DFT results

[DFT (PBE)] GaAlPSb (space group R3m, rhombohedral), neutral vacancy on the Sb sublattice (V_Sb), 28 atoms per supercell: D(E) averaged from about 0.4 eV below to about 0.4 eV above EF = 0.160 states/eV per atom
[PBE+D3(BJ)] BiSbS2I2 (space group Pmc21, orthorhombic), 2D sheet, 1 monolayer: cleavage energy Ecl = 0.55 J/m^2
[r2SCAN meta-GGA] ZrPtS2Se2, 2D sheet (remark: doubtful): electron affinity (EA) = 5.28 eV
[WC] Ga4SbAs3 (space group P-43m, cubic): energy of mixing ΔE_mix (reference states: GaSb and GaAs, both in space group F-43m) = 22.41 meV/atom
[DFT-LDA] SnSiGe2 (space group P3m1, trigonal), Nb replacing Sn (Nb_Sn), +2% biaxial strain in the (0001) plane, 1/9 doping: D(E) averaged from about 0.4 eV below to about 0.4 eV above EF = 0.187 states/eV per atom
[DFT (PBE)] Hf2GeSiO8 (space group I-4, tetragonal), Bi replacing Hf (Bi_Hf) (site 2 of 2), sublattice concentration 1/4 (remark: doubtful): net spin magnetic moment per cell = 0.000 μ_B, max. atomic spin moment ms = 0.000 μ_B
[r2SCAN+SOC] rhodium germanide (space group Pnma, orthorhombic), (001) face, t_film = 9.7 Å (remark: doubtful: it includes the strain energy of another functional's geometry): surface energy per unit area = 1.73 J/m^2
[DFT (PBEsol)] Au3Cu, (111) film, about 9 Å thick, with Mg for the outermost Au: mean NN distance = 2.726 angstrom, vertical distance between the top and bottom atoms = 7.031 angstrom, distance from a substituted site to the nearest host atom in the film = 2.816 angstrom